Simulation summary

HSE06 on r2SCAN geometries gives an O atom (bonded to 3 In; 3.15 Å from the defect) at an O vacancy holding one H (charge +1; as H on metal; the missing O was bonded to 3 In and 1 Zn; nearest metals Zn at 2.1 Å, In at 2.1 Å, In at 2.6 Å, In at 2.8 Å and Ga at 3.0 Å) in a-InGaZnO4 (remark: such values missed their lab check; a learned potential made the glass; the structure isn't a minimum in HSE06) a quadrupole coupling C_Q of ¹⁷O of 6.00 MHz.